Q: What does HSE06 give for ordered Cs2.5K0.5H2F [C2/m, no. 12]?
A: The mean nearest-neighbour (NN) distance of potassium for a coordination number of 6 is 2.934 Å and the mean nearest-neighbour (NN) distance of cesium for a coordination number of 6 is 3.118 Å.

Q: What does r²SCAN give for CsKAcBiTe4 [P2/m]?
A: The mean nearest-neighbour (NN) distance of potassium for a coordination number of 6 is 3.802 Å and the mean nearest-neighbour (NN) distance of cesium for a coordination number of 6 is 3.727 Å.